First-principles data

| crystal | space group | system | method | result |
|---|---|---|---|---|
| Sn4Sb3Te | Cmmm, orthorhombic | neutral Sn-site vacancy (next to 5 Sb and 1 Te), 32-atom simulation cell | PBEsol | density of states within about 0.4 eV of the Fermi level 0.507 states/eV per atom |
| YFeIrSi2 | I-4m2, tetragonal | Fe-site Co, 1 of 5 replaced | r2SCAN | density of states within about 0.4 eV of the Fermi level 0.426 states/eV per atom |
| HfTi2Fe3Rh3Ga3 | Imm2, orthorhombic | - | OFR2 | density of states within about 0.4 eV of the Fermi level 0.293 states/eV per atom |
| Pd3Al | Pm-3m, cubic | - | LDA | density of states within about 0.4 eV of the Fermi level 0.715 states/eV per atom |
| HfTiMoCo | F-43m | - | BEEF-vdW | density of states within about 0.4 eV of the Fermi level 0.965 states/eV per atom |
| HfGa2 | Cmmm | - | r2SCAN | density of states within about 0.4 eV of the Fermi level 0.316 states/eV per atom |
| La3Pt2Ge4 | C2/m | - | optB88-vdW | density of states within about 0.4 eV of the Fermi level 0.519 states/eV per atom |
| CoAl5 | P3m1 | - | r2SCAN | density of states within about 0.4 eV of the Fermi level 0.403 states/eV per atom; spin polarisation near the Fermi level -19.41 %; largest spin moment on one atom 1.023 μB |
| NbWS3Te | Pm | neutral S vacancy (site 3 of 3), 36-atom cell | r2SCAN | density of states within about 0.4 eV of the Fermi level 0.415 states/eV per atom |
| GeSi4C2 | Cm | neutral Si vacancy (site 7 of 8), 42-atom cell | optB88-vdW | density of states within about 0.4 eV of the Fermi level 0.166 states/eV per atom |
| SrLaO | P-1, triclinic | neutral Sr-site vacancy (12-fold site), 36-atom simulation cell | HSE06 | density of states within about 0.4 eV of the Fermi level 0.711 states/eV per atom |
| AgCuZnGeTe4 | I-4, tetragonal | - | optPBE-vdW | density of states within about 0.4 eV of the Fermi level 0.260 states/eV per atom |